Computed values

* La$_{6}$GeBi$_{2}$Te$_{3}$ (space group C2/m), Bi$_\text{i}$[0] defect, 36-atom supercell, elemental reference states: vdW-DF2 (remark: doubtful: it includes the strain energy of another functional's geometry) ΔE$_{f}$ 3.0 eV
* GaAl$_{3}$N$_{3}$As (space group P3m1), Vac$_\text{N}$[0] defect (next to 1 Al and 3 Ga), 32-atom supercell, elemental reference states: DFT (r2SCAN) ΔE$_{f}$ 3.7 eV
* B5N4P (space group Imm2), neutral Li interstitial, 70-atom cell, from the pure elements: vdW-DF2 (remark: doubtful: it includes the strain energy of another functional's geometry) ΔE$_{f}$ 5.6 eV
* Zr$_{3}$TiAs$_{4}$ (space group P3m1), Vac$_\text{Zr}$[0] defect (site 2 of 3), 32-atom supercell, elemental reference states: SG4 (remark: doubtful) ΔE$_{f}$ 3.3 eV
* Ba$_{5}$TaN$_{4}$F$_{2}$ (space group Amm2), N$_\text{i}$[0] defect, 36-atom supercell, elemental reference states: DFT (r2SCAN) ΔE$_{f}$ -2.9 eV
* Hf$_{4}$ZrSe$_{6}$Te$_{4}$ (space group P3m1), Se$_\text{i}$[0] defect, 45-atom supercell, elemental reference states: SevenNet-0 (machine-learned potential) (remark: doubtful: it includes the strain energy of another functional's geometry) ΔE$_{f}$ 0.8 eV
* CsPS$_{3}$ (space group Immm), Vac$_\text{S}$[0] defect (4-fold site), 40-atom supercell, elemental reference states: DFT-PBEsol ΔE$_{f}$ 0.9 eV
* Ta$_{2}$Ru$_{5}$Al$_{3}$ (space group P$\bar{1}$), Vac$_\text{Ru}$[0] defect (site 2 of 3), 30-atom supercell, elemental reference states: DFT (r2SCAN) ΔE$_{f}$ 2.8 eV
* BaCaSb (space group P4/nmm), neutral Ba-on-Ca antisite, 24-atom cell, from the pure elements: r2SCAN+SOC (remark: doubtful: it includes the strain energy of another functional's geometry) ΔE$_{f}$ 0.4 eV
* TiPt$_{4}$Pd$_{3}$Si$_{8}$ (space group Pm), Si$_\text{Pt}$[0] defect (site 4 of 4), 32-atom supercell, elemental reference states: DFT-PBEsol ΔE$_{f}$ 2.8 eV
* BaRh3Ge2 (space group Imma), neutral Rh vacancy (site 1 of 2), 36-atom cell, from the pure elements: DFT (r2SCAN) (remark: doubtful) ΔE$_{f}$ 1.2 eV
* Sr$_{2}$Au$_{4}$AgGa$_{3}$ (space group C222), Ag$_\text{Ga}$[0] defect (4-fold site), 30-atom supercell, elemental reference states: hybrid DFT (HSE06) (remark: doubtful: it includes the strain energy of another functional's geometry) ΔE$_{f}$ 0.3 eV
* Ti4CO5 (space group P-1), neutral O vacancy (site 1 of 3), 30-atom cell, from the pure elements: SOGGA11 (remark: doubtful: it includes the strain energy of another functional's geometry) ΔE$_{f}$ 4.5 eV
* NaCr$_{5}$Se$_{8}$ (space group C2/m), Se$_\text{i}$[0] defect, 28-atom supercell, elemental reference states: PET-OMat-S (machine-learned potential) ΔE$_{f}$ 1.1 eV
* Pt$_{5}$Ni$_{3}$Si$_{8}$ (space group Pm), Vac$_\text{Pt}$[0] defect (site 1 of 5), 32-atom supercell, elemental reference states: PET-OMAD-S (machine-learned potential) ΔE$_{f}$ 2.1 eV
* Ga$_{2}$Al$_{4}$P$_{3}$Sb$_{3}$ (space group Pm), Al$_\text{Sb}$[0] defect (next to 4 Al), 48-atom supercell, elemental reference states: hybrid DFT (HSE06) (remark: doubtful: it includes the strain energy of another functional's geometry) ΔE$_{f}$ 2.6 eV
* MgZr3N (space group Pm-3m), neutral Mg-on-Zr antisite, 35-atom cell, from the pure elements: DFT (r2SCAN) ΔE$_{f}$ 1.0 eV
* Ca$_{3}$TaNb$_{3}$N$_{8}$ (space group R$\bar{3}$m), Vac$_\text{Ca}$[0] defect, 30-atom supercell, elemental reference states: DFT (r2SCAN) ΔE$_{f}$ 2.9 eV
* ZrV$_{4}$W (space group F$\bar{4}$3m), Zr$_\text{W}$[0] defect, 24-atom supercell, elemental reference states: vdW-DF (remark: doubtful: it includes the strain energy of another functional's geometry) ΔE$_{f}$ 0.7 eV
* Pb4SnSeTe4 (space group I4mm), neutral Te vacancy (site 1 of 4), 30-atom cell, from the pure elements: PET-MAD-S 1.6 (machine-learned potential) ΔE$_{f}$ 2.3 eV
* In$_{3}$Ga$_{2}$As$_{4}$Sb (space group Cm), F$_\text{i}$[0] defect, 30-atom supercell, elemental reference states: SevenNet-l3i5 (machine-learned potential) ΔE$_{f}$ -2.1 eV
* Al$_{8}$PAs$_{5}$Sb$_{2}$ (space group Cm), Vac$_\text{As}$[0] defect (site 4 of 5), 32-atom supercell, elemental reference states: SevenNet-0 (machine-learned potential) ΔE$_{f}$ 2.9 eV
* Sc2ZrS3 (space group P63/mmc), neutral Sc vacancy, 36-atom cell, from the pure elements: hybrid DFT (HSE06) (remark: doubtful: it includes the strain energy of another functional's geometry) ΔE$_{f}$ 0.7 eV
* Ga$_{8}$AsSb$_{7}$ (space group Amm2), As$_\text{i}$[0] defect, 32-atom supercell, elemental reference states: DFT (LDA) (remark: doubtful: it includes the strain energy of another functional's geometry) ΔE$_{f}$ 2.1 eV